Calculated properties

[dielectric-dependent range-separated hybrid r²SCAN] As_Mo in free-standing monolayer 2H-MoS2 (remark: such values missed their lab check): (+/0) level relative to the valence band maximum = 0.55 eV, donor ionization energy (+/0) = 2.20 eV, ε(+1/0) vs. vacuum = -6.11 eV, acceptor ionization energy (0/-) = 1.42 eV, (0/-) level's depth below the conduction band minimum = 1.33 eV, ε(0/-1) vs. vacuum = -5.24 eV
[r²SCAN] ZnS [F-43m], in tension along [100], other stresses relaxed (remark: not checked against measurements; in r2SCAN an instability sets in before the peak): critical engineering strain ε_c at peak tensile stress = 50 %
[optB86b-vdW on r²SCAN geometries] CuAl2 intermetallic [I4/mcm, no. 140], Os_Cu (remark: not checked against measurements): heat of solution of osmium (references: bulk Os and bulk Cu) = -0.38 eV
[rev-vdW-DF2] C6H6 adsorbed on Si/Ti-terminated Ti5Si3(0001) (remark: the program warned about an electronic state): shortest adsorbate-to-substrate C–Ti bond distance = 2.21 angstrom, adsorbate C–C bond length = 1.44 angstrom
[RPBE//rev-vdW-DF2] reaction Si3H8* → SiH3SiH2* + SiH3* on Si-terminated PtSi(011) (axes b < a < c) precovered with 6.3 Cl per nm², 1.58 nm² surface supercell (remark: the surface itself rearranges): reverse reaction barrier with respect to separately adsorbed products = 1.64 eV
[HSE] zinc-blende GaP [F-43m, no. 216], (Si_Ga–Va_Ga) defect complex, charge -1, spin 1/2, about C1 symmetry, nucleus: P with 3 Ga at 2.32 to 2.34 Å, 3.6 Å from the atom with the most spin (remark: the isotropic part lacks core polarization): ³¹P isotropic hyperfine interaction a_iso = 149 MHz, dipolar ³¹P hyperfine coupling T (A∥ = A_iso + 2T) = 21.5 MHz
[harmonic transition-state theory on r²SCAN+rVV10//rev-vdW-DF2] cleavage of oxygen from surface-bound CH3O, with CH3 and O both staying adsorbed, on Ni2Al3(10-11) terminated by aluminum (remark: the same calculation in rev-vdW-DF2 missed its lab check on barriers): log10 k_fwd (s⁻¹) at 200 °C = -2.8, log10 k_fwd (s⁻¹) at 300 °C = 0.1, log10 k_fwd (s⁻¹) at 400 °C = 2.2, log10 k_b (s⁻¹ per site, unit coverages) at 300 °C = -15.6
[r²SCAN ΔSCF] amorphous indium gallium zinc oxide with an atomic ratio of In:Ga:Zn = 1:3:2, metal atom (of those within 4 Å) whose 1s level changes most at an O vacancy (charge +2) (remark: not checked against measurements; a learned potential made the glass; some sites include a lasting rearrangement of the glass): 1-sigma scatter of the Ga 2p core-electron binding energy shift (ΔCEBE) across 14 sites where the atom concerned is gallium = 0.21 eV, 1-sigma scatter of the In 3d core-electron binding energy shift (ΔCEBE) across 6 sites where the atom concerned is indium = 0.44 eV, 1-sigma scatter of the Zn 2p core-electron binding energy shift (ΔCEBE) across 13 sites where the atom concerned is zinc = 0.53 eV
[GGA-PBEsol] pristine Ru(0001) slab, band of the antisymmetric Co-C stretch of CH bonded to two C and Co (one mode per cell) at the reacting site after the step CoCp(CO)2 → Co(C5H5)(CO)* + CO*, 1.0 nm² supercell (remark: such values missed their lab check in r2SCAN+rVV10; the product may have lower forms): harmonic vibrational wavenumber ν̃ = 373 cm-1
[r²SCAN] ordered Hf0.5Zr0.5O2 [Pc, no. 7], (F_O–Y_Hf) defect complex, polar orthorhombic phase, Hf and Zr in alternate (001) planes, charge -2, on the O site with 2 Zr at 2.04 to 2.16 Å and 1 Hf at 2.13 Å, atom: F with 2 Zr at 2.18 to 2.19 Å, 1 Y at 2.35 Å and 4 O at 2.51 to 2.66 Å, part of the defect: QTAIM atomic charge of F in the ground state = -0.82 e
[rev-vdW-DF2] decomposition of SiH2I2* to SiHI2* + H* over Ni/Si-terminated NiSi(111) in the presence of preadsorbed atomic chlorine (6.9 atoms/nm²), 1.16 nm² surface supercell (remark: this method missed its lab check on clean surfaces' barriers; the layer rearranges into a higher form than its reference, and a lower one may exist): reverse reaction barrier with respect to separately adsorbed products = 0.52 eV
[GGA-PBEsol] monoclinic HfO2 [P21/c], interstitial P, charge +3: on-site spring constant k_min of phosphorus in the most compliant direction = 32.5 eV/Å², intermediate principal on-site spring constant k_mid of phosphorus = 38.9 eV/Å², on-site force constant of P along the stiffest direction = 46.2 eV/Å²
[rev-vdW-DF2 on r²SCAN+rVV10 geometries] vitreous TiSi2O6, reaction Si-O + H2O → Si-OH + H-O of one molecule with one Si-O bond, scission of a representative 1.61 Å bond, with 4 O around the attacked silicon and 2 Si subtending 155° at the leaving oxygen (remark: barely checked against measurements; a learned potential made the glass; other bonds change too; probably about 0.2 eV too low, to judge by coupled cluster on molecules; the search is unsure in glasses with a metal): saddle-point energy (isolated molecule + pristine glass taken as zero) = 1.15 eV
[r²SCAN] amorphous In-Ga oxide (In:Ga = 2:1), O atom (bonded to 4 In; 2.63 Å from the defect) at an O vacancy holding one H (charge -1; as H on metal; the missing O was bonded to 4 In; nearest metals In at 2.1 Å, In at 2.2 Å, In at 2.3 Å, In at 2.4 Å and Ga at 2.7 Å) (remark: such values missed their lab check; a learned potential made the glass; it may ionize in a larger cell; metals trap two of the electrons, and in HSE06 such forms are almost never as stable as charge +1): C_Q(¹⁷O) = 2.69 MHz, quadrupolar asymmetry parameter η_Q = 0.28
[DD-r²SCAN] anatase TiO2 [I41/amd], Al on Ti's site, net spin 2 μB at charge +1 and 1 μB at charge 0 (remark: the same atoms are lower as another defect; such values missed their lab check): vertical optical emission energy, conduction band to defect, charge +1 before capture = 1.73 eV
[r²SCAN] cubic SrTiO3 (Pm-3m) containing 6.2×10²⁰ cm⁻³ substitutional Ta on Ti sites (3.7% site fraction), periodically doped with neutral impurities, r2SCAN cell parameters from before doping, excluding SOC (remark: not checked against measurements; forms that distort the whole host were lower): ratio of doped to pristine band group velocity at the Fermi level, with supercell folding corrected for = 1.01, Bloch character of the unfolded band at the Fermi energy = 99 %, contribution of tantalum orbitals to the band on the Fermi surface (FS) = 1.9 %, fraction of the band on the replaced host atom prior to doping, at the Fermi surface = 3.6 %
[r²SCAN on r²SCAN+rVV10 geometries] amorphous hydrogenated silicon-rich nitride (SiN:H) with 13 atomic percent hydrogen (simulation cell Si52N56H16), reaction Si-H + H2 → Si-H + H2 of one molecule with one Si-H bond, typical Si–H bond of 1.46 Å, attacked Si: 1 H, 2 N, 1 Si, leaving H: 1 Si (remark: barely checked against measurements; the glass is a bond-switching model; other bonds change too; probably about 0.2 eV too low, to judge by coupled cluster on molecules): saddle-point energy (isolated molecule + pristine glass taken as zero) = 2.78 eV, ΔE‡ relative to the molecule's lowest minimum beside the bond = 2.62 eV
[GGA-PBEsol] W_Ru substitutional defect at the coincidence-site interface of RuAl(110) and TiN(111) with N termination of TiN, 1 solute per 1.64 nm², 13:21 surface unit cell match, twist angle 11.3°, TiN strain 1.7% and -1.2% (remark: not checked against measurements; an idealized interface, with no sites tried inside the TiN): E_seg,min (from a substitutional site in bulk RuAl, negative if bound) = -1.51 eV
[binary-encounter-Bethe (BEB) theory on G0W0 levels//ωB97X-D3(BJ)] gaseous Ir(MeCp)(CO)2, name: dicarbonyl(methylcyclopentadienyl)iridium (remark: not checked against measurements): total electron-impact ionization cross section Q_ion(50 eV) = 25.7 Å², total electron-impact ionization cross section Q_ion(70 eV) = 27.3 Å², total electron-impact ionization cross section Q_ion(100 eV) = 26.8 Å², total electron-impact ionization cross section Q_ion(200 eV) = 21.6 Å², total electron-impact ionization cross section Q_ion(500 eV) = 12.9 Å², total electron-impact ionization cross section Q_ion(1000 eV) = 7.87 Å²
[r²SCAN] antiferrodistortive SrTiO3, Cd_Ti, total magnetic moment 1 μB for q = -1 and 0 μB for q = -2 (remark: one charge is never the lowest (negative U); one charge would lose its carrier to a band; depends on the cell's size; may include a distortion of the host itself; such barriers missed their lab check, and real ones can be far lower): classical activation energy for electron capture at charge -1, from the CC diagram = 0.90 eV
[PBEsol ΔSCF on r²SCAN+rVV10 geometries] surface-hydroxylated (0001) α-Al2O3 (areal density of bridging OH = 15.3 nm⁻²), O atom (in a molecule with no bond to the surface; bonded to H and C; donating an H bond to O) of intact adsorbed EtCOOH, 0.73 nm⁻² coverage: O 1s core-level binding energy (CLBE, from the surface's pre-adsorption vacuum level, aligned to one measured peak) = 537.49 eV, O 1s BE shift from the substrate signal = 3.15 eV
[ωB97X-D3(BJ)] pre-reaction complex of the gas-phase ligand exchange YCl3 + AlH(CH3)2 → YHCl2 + Al(CH3)2Cl, multiplicity: singlet: r(Al–Cl) for the bond made in the reaction = 2.35 angstrom, Mayer bond index of the Al-Cl bond that the reaction creates = 0.54
[r²SCAN] TiN(100), initially bare, with N swapped for 3 F at 2.8 nm⁻², recoil ejection of TiF4 from the surface, TiF4 incl. shared ligands, outward surface-normal kick, 1 Ti-N, 4 F-Ti surface bonds, Ti 0.20 Å below the top atom, 0.71 nm² cell, 0 K: initial length of the Ti–N bond to the surface = 1.95 angstrom, average F-Ti bond length to the surface before the kick = 2.08 angstrom, group-internal mean Ti–F bond length, pre-kick = 1.97 angstrom, total QTAIM charge of the group prior to recoil = -1.04 e, Bader partial charge on the recoil titanium atom before it is kicked = 1.92 e, average QTAIM charge of the N atoms directly bonded to it before the impulse = -1.82 e
[HSE] oxygen vacancy with incorporated hydrogen near the interface between amorphous ZrO2 and the amorphous Al2O3 beneath it, 5.2 Å deep in a-Al2O3, measured from interface 1 (remark: one site in one model; includes a wider rearrangement of the stack; not checked against measurements): H binding energy at fixed charge state q = +1 (free-atom reference, positive = bound) = 4.37 eV
[GGA-PBEsol] bare silicon (001) surface with a 2×1 reconstruction, band of the scissor of SbH2 bonded to Si (one mode per cell) at the reacting site after the step SbH3(g) → SbH2* + H* (at the two atoms of one dimer (bare Si and bare Si)), 2.4 nm² supercell (remark: not checked against measurements; the product may have lower forms): integrated IR absorption intensity per cell, polarised along the surface normal = 0.1 km/mol
[r²SCAN] N on Si's site near the interface of pseudomorphic Si0.75Ge0.25 on Si(001), Si0.75Ge0.25 side of interface 1, d = 3.1 Å (remark: one site in one model; shallow levels aren't counted): most stable defect charge state with the Fermi energy at the valence-band maximum of Si0.75Ge0.25 = 0.00 e, stable defect charge state at E_F = E_C of Si0.75Ge0.25 = -1 e
[rev-vdW-DF2] reaction Ni(iPr-dad)2(g) + 2 H2(g) → Ni(s) + 4 C2H4(g) + 4 HCN(g) + 4 CH4(g), iPr-dad: 1,4-diisopropyl-1,4-diazabutadiene (remark: this method missed its lab check, putting depositions too far uphill): electronic energy of reaction = 6.51 eV, Δ_rG at 200 °C, p_i = 1 bar for every gas = -1.33 eV, Δ_rG at 300 °C, p_i = 1 bar for every gas = -2.84 eV, Δ_rG at 400 °C, p_i = 1 bar for every gas = -4.32 eV
[r²SCAN+rVV10] α-cristobalite SiO2(101) surface with a coverage of 4.9 F/nm², etch step (*O)SiF3 + ClF3(g) → *OClF2 + SiF4(g) (ClF3 breaking the last Si-O back bond; once the site has reacted with 2 HF), 1.63 nm² supercell (remark: other bonds change too): theoretical post-step slab gap (thin slab, incl. surface states, free of gaseous products) = 3.81 eV
[r²SCAN with a full core hole] amorphous Ga-Zn oxide (Ga:Zn = 1:1), O atom (neighbours Ga at 1.84 Å (which has 4 O), Ga at 1.85 Å (4 O), Ga at 2.01 Å (5 O)), defect-free, quenched sample 2, 1 eV broadening, energy scale calibrated to ZnO's measured peak (remark: such values missed their lab check; a learned potential made the glass): rising-edge energy at 0.25 Mb in the O K-edge absorption spectrum = 533.11 eV, center of gravity of the O K-edge absorption from 528 to 548 eV = 538.83 eV, energy position E_max of the only O K-edge XAS maximum = 534.9 eV
[rev-vdW-DF2] ZrCl4 on O-precovered Pt(111) (quarter monolayer, fcc hollows, 2×2 periodicity), non-dissociative adsorption, θ = 0.94 nm⁻² (remark: a bond of the surface opens): shortest Zr(adsorbate)-O(surface) bond length = 1.87 angstrom
[LC-ωPBE-D3(BJ)/SMD//B3LYP-D4] the aqueous cleavage of the Sn-O bond of Sn(OH)3-OSn(OH)3 (a cluster model of SnO2) by H2O2 (keeping its O-O bond), 3 further explicit waters, etchant at 1 mol/L, a path on which the metal first binds the new group (remark: this method missed its lab check; in ωB97M-V/SMD it lies below a neighboring minimum, so is no barrier from that side; includes the metal's uptake of water; the metal may hold too few waters; forms with a further bridge, which can be much lower, were left out): relative Gibbs energy of TS2 (hydrogen transfer, 25 °C, separated reactants as zero) = -74.2 kJ mol⁻¹
[harmonic transition-state theory on optB88-vdW//rev-vdW-DF2] Ir(acac)3* ⟶ Ir(acac)2* + acac* over Ir(111) at a precoverage of 3.7 CO nm⁻², 1.61 nm² cell, acac: acetylacetonate (remark: the same calculation in rev-vdW-DF2 missed its lab check on clean surfaces' barriers; DFT didn't follow the whole path; may be too fast, as any rise to the separated fragments isn't counted): log10 k_fwd (s⁻¹) at 200 °C = -0.6, log10 k_fwd (s⁻¹) at 300 °C = 1.8, log10 k_fwd (s⁻¹) at 400 °C = 3.6